Calculated properties

Crystal & Method & Remark & log10 of the rate constant of the forward reaction in s⁻¹ at 200 °C & log10 of the rate constant of the forward reaction in s⁻¹ at 300 °C & log10 of the rate constant of the forward reaction in s⁻¹ at 400 °C & log10 of the reverse rate constant in s⁻¹ at 300 °C, per site at unit coverages \\
\hline
the reaction CH2CH(O)CHC* → CHCH(O)CHC* + H* on Ir(111) & harmonic transition-state theory on r2SCAN+rVV10//rev-vdW-DF2 & the same calculation in rev-vdW-DF2 missed its lab check on barriers & 6.9 & 8.0 & 8.8 & 9.6 \\